When Al2PAs (space group P-4m2, no. 115) is calculated with PET-OMAD-S (machine-learned potential), the C44 is 50.36 GPa, the Poisson's ratio (Hill) is 0.283, the theoretical Vickers hardness (Hv, empirical model) is 5.817 GPa, the speed of sound (longitudinal, polycrystalline) is 6.445 km/s, the vt (polycrystal) is 3.543 km/s and the Debye temperature from elastic constants is 422.0 K.
We ran r²SCAN on AlCo2W (space group P4/mmm, no. 123) and found that its Debye temperature from elastic constants is 531.5 K.